Calculated properties

When a sheet of Mo2SeS3 is calculated with DFT-PBEsol, the lattice constant a is 3.171 Å, the lattice parameter b is 5.488 Å, the ⟨d_NN⟩ is 2.409 Å, the thickness d from the bottommost to the topmost atom is 3.272 Å, the shortest Mo–neighbor distance in the first coordination shell is 2.384 Å and the distance from Mo to its farthest first-shell neighbor is 2.517 Å.
We ran DFT-r2SCAN on CsCu2Br3 (space group Cmcm) (uniaxially strained by +1% along [010]) and found that its harmonic mean of the directional hole effective masses is 2.105 mₑ, its strain-induced change in total energy is 0.037 meV/atom and its uniaxial normal stress (compression negative) is 0.104 GPa.